DFT results

With HSE06 hybrid DFT, we obtain for Cd$_{3}$ZnSe$_{4}$ (No. 121) a formation energy per atom of -0.78 eV atom⁻¹.
With r2SCAN meta-GGA, we obtain for La$_{2}$Al$_{2}$SeS$_{3}$ (No. 6) a calculated VBM–CBM gap of 0.97 eV.
With WC, we obtain for MgCdZn$_{4}$S$_{6}$ (No. 156) (remark: doubtful: it includes the strain energy of another functional's geometry) a formation energy per atom of -0.87 eV atom⁻¹.
With r2SCAN meta-GGA, we obtain for TaCo3Al2 (P4/mmm) an a-axis length of 2.786 Å, a unit-cell parameter c of 9.366 Å, a ρ of 9.407 g cm⁻³, an average distance from each atom to its closest neighbor of 2.478 Å and an average distance from Ta to its 12 nearest neighbors of 2.705 Å.